compound & space group & system & functional & remark & result \\
\hline
hydroxylated monoclinic HfO2(-111), with 2.3 terminal OH and 2.3 bridging OH per nm² & - & reaction O-H* + O-Mg(C5H5)* → (O)2Mg* + CpH (later ligand exchange; following O-H* + MgCp2 → O-Mg(C5H5)* + CpH; the grafted Mg is bonded to two O and one OH of the surface), 1.31 nm² cell & HSE06-D3(BJ)//r²SCAN+rVV10 & - & calculated electronic gap of the thin slab model with its surface states prior to the reaction step 4.50 eV; vacuum-aligned highest occupied eigenvalue of the initial slab -6.25 eV; energy of the slab's lowest unoccupied state relative to the vacuum level before reaction -1.75 eV; calculated thin-slab band gap including surface states at the transition state 4.61 eV; calculated E$_{LUMO}$ − E$_{HOMO}$ of the thin slab after the step (surface states counted, any volatile product removed) 4.90 eV; energy of the slab's highest occupied state with respect to vacuum after reaction and desorption of any gaseous byproduct -6.47 eV \\
gaseous GaF3(PMe3) & - & name: trifluoro(trimethylphosphine)gallium & binary-encounter-Bethe (BEB) theory on G0W0 levels//ωB97X-D3(BJ) & not checked against measurements & electron energy at the ionization cross section maximum 89 eV \\
aluminum nitride & - & Zr$_\text{Al}$-V$_\text{Al}$, charge +1, spin 3/2, about Cs symmetry, nucleus: Zr with 5 N at 1.96 to 2.93 Å, part of the defect, 4.45 Å from the atom with the most spin & PBEsol on HSE06 geometries & the ground state is unsure; the isotropic part lacks core polarization & Zr-91 spin-dipolar hyperfine constant A$_{dip}$ (A∥ = A$_{iso}$ + 2A_dip) -0.74 MHz \\
a Si vacancy near the interface of SiO2 on the polar faces of 4H-SiC (model 3) & - & 0.6 Å into the 4H-SiC from interface 1, the Si face, (0001), of 4H-SiC against SiO2, at a site bonded to 3 C + 1 O & HSE & one site in one model; includes a wider rearrangement of the stack; this method missed its lab check & vertical -2-to--3 level measured from the valence band maximum of 4H-SiC 3.40 eV; E$_{rel}$ (q: -2 → -3, after the vertical transition) 0.42 eV; vertical -3-to--2 level measured from the valence band maximum of 4H-SiC 2.55 eV; E$_{rel}$ (q: -3 → -2, after the vertical transition) 0.43 eV; mass-weighted displacement ΔQ between charge states -2 and -3 1.1 amu^½ Å \\
aqueous-phase scission of the germanium–oxygen bond in Ge(OH)$_{3}$-OGe(OH)$_{3}$ (a molecular model for GeO$_{2}$) by the OH⁻ ion & - & no further explicit waters, etchant at 1 mol/L, associative path & LC-ωPBE-D3(BJ)/SMD//B3LYP-D4 & this method missed its lab check; with so few waters the separated reactants lie too high, so the etchant seems too reactive & Gibbs free energy of the reactant complex relative to the separated reactants at 25 °C -58.4 kJ/mol; Gibbs free energy difference ΔG at 25 °C of transition state 1 (Ge-O formation accompanied by H transfer) with respect to the sum of the isolated reactants -42.3 kJ/mol; Gibbs free energy of the intermediate (adduct) relative to the separated reactants at 25 °C -77.2 kJ/mol; ΔG of TS2 vs. separated reactants (Ge–O cleavage, 25 °C) -43.7 kJ/mol; ΔG$_{PC}$ relative to isolated reactants (T = 25 °C) -53.4 kJ/mol \\
tantalum monocarbide & #225 & - & r²SCAN & not checked against measurements & bulk ballistic conductance per unit area along [110] at 300 K 1.07 ×10¹⁵ S/m² \\
amorphous gallium-zinc oxide (1:1 Ga:Zn) & - & O atom (bonded to 2 Ga and 1 Zn; 3.60 Å from the defect) at an O vacancy holding one H (charge +1; as H on metal; the missing O was bonded to 2 Ga and 1 Zn; nearest metals Ga at 1.6 Å, Ga at 2.0 Å, Zn at 2.5 Å, Zn at 3.1 Å and Zn at 3.3 Å) & HSE06 on r²SCAN geometries & such values missed their lab check; a learned potential made the glass & ¹⁷O C_Q 4.96 MHz \\
La at a Σ = 7 (321)[-111] symmetric tilt boundary in BCC Mo & - & substituting on the most open Mo site, one solute atom per 0.93 nm² & r²SCAN & this method missed its lab check & dopant or impurity segregation energy, bulk Mo substitutional site as zero (negative if trapped) -2.48 eV \\
an O vacancy with added 2 F near the interface of monoclinic HfO2(001) on amorphous SiO2 & - & 6.2 Å into the amorphous SiO2 from interface 1 & HSE & one site in one model; includes a wider rearrangement of the stack; not checked against measurements & passivation reaction energy (negative if exothermic) exchanging atoms with F2 molecules (Fermi level at mid-gap of monoclinic HfO2) -6.89 eV; passivation reaction energy (negative if exothermic) from 2 HF, releasing H2 (Fermi level at mid-gap of monoclinic HfO2) -1.08 eV \\
adsorbate-free Si(001)-(2×1) strained biaxially by −3.0% in the surface plane & - & reaction In (second layer) + Si (top layer) → In (top layer) + Si (second layer) (direct exchange between the top two layers; the two bonded atoms swap places directly, with no adatom or vacancy to help), 2.22 nm² cell & transition-state theory on RPBE//r²SCAN+rVV10 & not checked against measurements; the surface rearranged as it relaxed; this method's largest rise lies between other states & log10 of the rate constant in s⁻¹ from an intermediate at 400 °C 10.7; log10 of the rate constant in s⁻¹ from an intermediate at 600 °C 11.3; log10 of the rate constant in s⁻¹ from an intermediate at 800 °C 11.7; log10 of the rate constant in s⁻¹ from an intermediate at 1000 °C 12.0 \\
silicon (100)-(2×1) with each dimer atom bonded to one chlorine, after 3.4 per nm² of the chlorine is replaced by fluorine & - & one impact of a neutral 25 eV Ar atom, incident along the normal, on a line that passes 1.55 Å from F 1.5 Å above the top and 1.89 Å from Si at the top, slab at 0 K, at the moment of the greatest force on the projectile & r²SCAN molecular dynamics & one trajectory, not a mean & force acting on the projectile 12.1 eV/Å; r$_{NN}$(projectile–Si) 1.87 angstrom; depth z of the projectile (z = 0 at the topmost host atom, z > 0 below) 0.88 angstrom; kinetic energy of the projectile 6.05 eV \\
Si–O bond cleavage in the titanium silicate cluster model SiF$_{3}$–OTi(OH)$_{3}$ by F⁻ in aqueous solution & - & 3 further explicit waters, etchant at 1 mol/L, associative path & ωB97M-V/C-PCM//B3LYP-D4 & this method missed its lab check; includes the metal's uptake of water; the metal may hold too few waters; forms with a further bridge, which can be much lower, were left out & relative Gibbs energy of intermediate 3 (adduct, 25 °C, separated reactants = 0) -26.2 kJ/mol; ΔG$_{TS4}$ relative to the sum of the isolated reactants (Si-O scission, T = 25 °C) 18.6 kJ/mol; ΔG$_{PC}$ relative to isolated reactants (T = 25 °C) -14.2 kJ/mol \\
thermal ALD of RuAl on Al-terminated RuAl(100) from RuCp2, then AlH(CH3)2 & - & doses: 10 Pa for 2 s then 100 Pa for 10 s, with 5 s purges & a mean-field microkinetic model on rev-vdW-DF2 (worse than guessing on published processes) & this model missed its lab check; the model has no sink for the precursor's carbon, so any that stays limits growth; the cycles deposit an excess of the co-reactant's metal; the co-reactant alone keeps depositing its own metal & net areal density of Ru atoms added per cycle at 400 °C 0.10 atoms/nm² \\
amorphous indium-zinc oxide (1:5 In:Zn) & - & O atom (bonded to 3 Zn; to 4 Zn without the defect; 2.31 Å from the defect) at an O vacancy holding one H (charge +1; as H on metal; the missing O was bonded to 4 Zn; nearest metals Zn at 1.9 Å, Zn at 2.0 Å, Zn at 2.2 Å, Zn at 2.3 Å and Zn at 2.7 Å) & HSE06 on r²SCAN geometries & such values missed their lab check; a learned potential made the glass & ¹⁷O C_Q 3.81 MHz \\
bare β-Si3N4(0001) & - & Si atom (in SiH3; bonded to 3 H, and to N of the surface) of reacted Si2H6 (split into SiH2 (on N and Si), H (on Si) and SiH3 (on N and Si)), coverage 0.67 per nm² & r²SCAN on r²SCAN+rVV10 geometries & the surface is metastable, as it has a lower form; other products may be lower & atoms-in-molecules (AIM) charge on Si in the ground state 2.71 e; Bader charge on core-ionised Si, counting the hole's positive charge 1.97 e; adsorbate Bader electron gain in the core-hole state (overstates charge transfer) 0.48 \\
bixbyite indium(III) oxide & - & Br$_\text{O}$ center, net spin 1 μB at charge +2 and 0 μB at charge +1 & HSE & such values missed their lab check & effective phonon energy ħΩ in charge state +2, along the +2/+1 configuration coordinate 18 meV; Franck–Condon shift d$_{FC}$ in charge state +1, from the geometry of charge state +2 1.29 eV; Huang–Rhys factor for lattice relaxation after the charge-state change +2 → +1, evaluated in charge state +1 52; effective phonon energy ħΩ in charge state +1, along the +2/+1 configuration coordinate 22 meV; PL FWHM (0 K, electron capture, initial charge +2) 0.46 eV \\
GeO$_{2}$/Ge(001) & - & Ge dangling bond (backed by three Ge) (charge -1; 0.6 Å into the Ge from the interface; nearest its centre are Ge at 0.0 Å, Ge at 2.5 Å and Ge at 2.5 Å) in a stack & PBEsol on HSE06 geometries & atoms' shifts narrowly missed their lab check; one small model of the interface & initial-state O 1s XPS shift produced by the defect at a single atomic site 3.7 Å from its center -0.39 eV; initial-state ΔBE(Ge 2p) due to the defect (single atom, lower ΔBE of 2 site types 3.8 Å from defect center) -0.25 eV; initial-state ΔBE(Ge 2p) due to the defect (single atom, higher ΔBE of 2 site types 3.8 Å from defect center) -0.18 eV; change in Ge 2p binding energy on introducing the defect (initial-state model, 2-atom average at 4.0 Å from the defect centre) -0.23 eV; initial-state Ge 2p XPS shift produced by the defect at a single atomic site 4.2 Å from its center -0.25 eV; initial-state ΔBE(Ge 2p) due to the defect (single atom, lower ΔBE of 2 site types 4.3 Å from defect center) -0.25 eV \\
GaMe3 adsorbed on a free monolayer of MoSe2 & - & coverage 0.66 per nm², intact & r²SCAN+rVV10 & - & substrate deformation energy E$_{def}$,sub 0.00 eV; adsorbate deformation energy 0.04 eV; ΔE$_{int}$ of the deformed adsorbate and slab -0.54 eV; nonlocal correlation contribution to the adsorption energy (dispersion) -0.34 eV \\
α-aluminum oxide & #167 & Pt$_\text{i}$ center, net spin 1 μB at charge -1 and 0 μB at charge -2, in a metastable form at charge -2 & HISS & one charge is never the lowest (negative U); such values missed their lab check & E$_{em}$^vert (e⁻ capture, initial q = -1) 0.95 eV; vertical electron photoionization energy of the defect in charge state -2 4.37 eV; vertical photoluminescence energy for hole capture at charge -2 5.08 eV; E$_{opt}$ (vertical), hole photoionization to the valence band from charge -1 8.49 eV \\
gaseous SiHCl2Br & - & name: bromodichlorosilane & binary-encounter-Bethe (BEB) theory on G0W0 levels//ωB97X-D3(BJ) & not checked against measurements & electron-impact ionisation rate coefficient for Maxwellian electrons at kT = 2 eV 2.4e-16 m³/s; electron-impact ionisation rate coefficient for Maxwellian electrons at kT = 3 eV 2.5e-15 m³/s; electron-impact ionisation rate coefficient for Maxwellian electrons at kT = 5 eV 1.8e-14 m³/s; electron-impact ionisation rate coefficient for Maxwellian electrons at kT = 10 eV 9.9e-14 m³/s \\
quartz-type germania & - & V$_\text{O}$-H$_\text{i}$, charge -1 & r²SCAN & the vacancy's electrons may be shared out unevenly & atoms-in-molecules (AIM) charge of one oxygen atom 0.1 Å from the defect's center -1.31 e; q$_{Bader}$(Ge) averaged over 2 atoms 2.0 Å from the defect center 2.06 e; q$_{Bader}$(O) averaged over 2 atoms 2.6 Å from the defect center -1.27 e; q$_{Bader}$(O) averaged over 2 atoms 2.7 Å from the defect center -1.26 e; q$_{Bader}$(Ge) averaged over 2 atoms 3.0 Å from the defect center 1.79 e; q$_{Bader}$(O) averaged over 2 atoms 3.3 Å from the defect center -1.27 e \\
SiO$_{2}$/Si$_{0.75}$Ge$_{0.25}$(001) strained to Si & - & Si dangling bond (backed by two Si and one Ge, a centre of the Pb family) near the interface, 0.9 Å into the Si0.75Ge0.25 from interface 1, total charge +1, reaction: Si-H → bare Si + H on a nearby anion & r²SCAN & one path at one site in one model; only H's modes are counted; the same calculation in HSE06 missed its lab check & zero-point energy of the transition state minus that of the reactant state, with hydrogen -0.071 eV; zero-point energy of the transition state minus that of the reactant state, with deuterium -0.050 eV; ΔZPE of the reverse barrier with hydrogen -0.171 eV; zero-point energy correction to the reverse barrier for deuterium -0.121 eV; ΔZPE of reaction for H 0.100 eV; ZPE(final state) − ZPE(initial state), D isotope 0.070 eV \\
aqueous GeH$_{2}$(SiH$_{3}$)-SiH$_{3}$ + F⁻ reaction (Ge–Si cleavage, SiGe cluster model) & - & 1 further explicit water, etchant at 1 mol/L, direct path with no adduct & ωB97M-V/SMD//B3LYP-D4 & this method missed its lab check; with so few waters the barrier may be far off; ωB97M-V's barriers for Ge and SiGe are far above those from measured etch rates & Gibbs free energy barrier at 25 °C (largest rise from the reactants or any preceding minimum) 134.0 kJ/mol; log10(k$_{Eyring}$/s⁻¹) per bond at 25 °C with 1 mol/L etchant -10.7; common logarithm of the per-bond second-order rate constant k$_{2}$ in L mol⁻¹ s⁻¹ (Eyring theory, 25 °C, infinite dilution) -10.7 \\
bare Pd(111) & - & C atom (in C2H6Al; bonded to 3 H and Al) of the adsorbed product of the step AlMe3 → AlMe2* + Me*, coverage 0.95 per nm² & PBEsol ΔSCF on r²SCAN+rVV10 geometries & its lab check passed, but had no case like this; the product may have lower forms & C 1s core-level binding energy (CLBE, Fermi-level reference, aligned to one measured peak) 283.32 eV \\